Sc2GaSn3 [I41/amd], (001) surface, 7.5 Å film / DFT (r2SCAN) / workfunction: 4.31 eV
Cu3Si, film with its surfaces parallel to the (0001) planes, around 8 angstroms thick, outermost copper swapped out for silver / hybrid DFT (HSE06) / workfunction: 4.58 eV